Computed values

Q: What does DFT-PBEsol give for atomic O_ads on the (111) face of copper in Fm3̄m, cubic (O* on the hcp site in the middle of the terrace (CN = 3 to terrace Cu), one adsorbate per 7.6 Å step length, non-reconstructed (332) vicinal slab, 11.7 Å terraces, close-packed B-step with a triangular microfacet)?
A: The height relative to the unrelaxed terrace is 1.15 Å and the d_min(O-Cu) is 1.88 Å.